Simulation summary

tetragonal inverse Heusler Mn₂FeGa by r2SCAN => calculated density 7.57 g/cm³, formation energy ΔEcp relative to the most competing phases 31 meV per atom, density of states at the Fermi energy 0.32 per eV per atom
Y₂TaTe₅ in Pnma by r2SCAN+rVV10 => calculated density 7.37 g/cm³, formation energy ΔEcp relative to the most competing phases 133 meV per atom, E_coh per atom 4.77 eV/atom, density of states at the Fermi energy 0.07 per eV per atom
Co₃In in Cmcm by r2SCAN => calculated density 8.16 g/cm³, formation energy ΔEcp relative to the most competing phases 100 meV per atom, E_coh per atom 4.05 eV/atom, density of states at the Fermi energy 0.69 per eV per atom
Ti3Ni3As in P1, no spin by r2SCAN => calculated density 6.92 g/cm³, E_coh per atom 4.96 eV/atom, density of states at the Fermi energy 0.704 per eV per atom